Task: estimate the r²SCAN+D3(BJ)-ATM result for a neutral N vacancy (next to 1 Hf and 5 Ti) in Hf2Ti3N5 in I4/mmm (50-atom cell).
Answer: density of states within about 0.4 eV of the Fermi level 0.376 states/eV per atom

Task: estimate the r2SCAN result for a Cr_Nb center in NbSnS4 in P3m1, #156 (substituted fraction x = 1/4).
Answer: density of states within about 0.4 eV of the Fermi level 0.228 states/eV per atom, spin polarisation near the Fermi level -1.73 %, net spin moment of the cell 2.724 μB and largest spin moment on one atom 2.928 μB

Task: estimate the PBEsol result for a Zr_Hf center (site 2 of 2) in WMoHf2O10 in Cm, #8 (substituted fraction x = 1/4) (remark: doubtful: the average over energy may be far from the value at the Fermi level itself, and can even change the other way).
Answer: density of states within about 0.4 eV of the Fermi level 0.029 states/eV per atom

Task: estimate the revPBE+D3(BJ) result for Si3C2Ge in P21.
Answer: density of states within about 0.4 eV of the Fermi level 0.173 states/eV per atom

Task: estimate the PBEsol result for Ti4ZrHfN6 in P-1, #2 (remark: doubtful: it relaxed to a cell whose proportions differ from the given one's by over 8%).
Answer: density of states within about 0.4 eV of the Fermi level 0.372 states/eV per atom

Q: What does PBE give for CuSc in R-3m, #166?
A: The density of states within about 0.4 eV of the Fermi level is 0.835 states/eV per atom, the Drude plasma energy (mean over directions) is 5.096 eV, the Drude plasma energy (in the basal plane) is 5.086 eV, the Drude plasma energy (along c) is 5.115 eV, the resistivity times mean free path, ρλ (mean over directions) is 9.771 10⁻¹⁶ Ω m² and the resistivity times mean free path, ρλ (in the basal plane) is 9.813 10⁻¹⁶ Ω m².

Q: What does PBEsol give for rock-salt HfC in Fm-3m (remark: doubtful)?
A: The density of states within about 0.4 eV of the Fermi level is 0.141 states/eV per atom.

Q: What does PBEsol give for vanadium incorporated on the Ti sublattice in ordered Hf0.75Ti0.25N in Pm-3m, #221 (substituted fraction x = 1/4)?
A: The density of states within about 0.4 eV of the Fermi level is 0.373 states/eV per atom, the spin polarisation near the Fermi level is 5.13 %, the net spin moment of the cell is 1.513 μB and the largest spin moment on one atom is 1.484 μB.